- Ti2SiGeO8 in I-4m2: DFT (LDA) (remark: doubtful: it includes the strain energy of another functional's geometry) E_form -2.88 eV/atom
- Ti-Pb compound Ti5Pb in Cmmm: RPA@r2SCAN E_form -0.08 eV/atom
- NbMo2S3Se3 in P3m1: DFT (LDA) (remark: doubtful: it includes the strain energy of another functional's geometry) E_form -0.94 eV/atom
- Cu2ZnTiSe4 (copper zinc titanium selenide) in I-42m: vdW-DF-cx E_form -0.49 eV/atom
- Mg2Cd3Se4Te in Imm2: r2SCAN+rVV10 (remark: doubtful: it includes the strain energy of another functional's geometry) E_form -0.93 eV/atom
- Pd-Fe-Pt compound Pd3FePt4 in P4/mmm: DFT (r2SCAN) E_form -0.15 eV/atom
- Ti-Ru-Pd compound Ti6RuPd in Pm-3: DFT (LDA) E_form -0.34 eV/atom
- Li2CuPS4 in I-42m: PBEsol+D3(BJ) (remark: doubtful: it includes the strain energy of another functional's geometry) E_form -0.79 eV/atom
- Y5SeP4 in R-3m: DFT-PBEsol E_form -1.78 eV/atom
- TaNb2Si3Ge3 in C2: DFT-PBEsol E_form -0.50 eV/atom
- CeCo3B2 (cerium cobalt boride) in P6/mmm: RPA@r2SCAN (remark: doubtful: it includes the strain energy of another functional's geometry) E_form -0.39 eV/atom
- AuCuF6 in R-3: DFT (LDA) E_form -1.27 eV/atom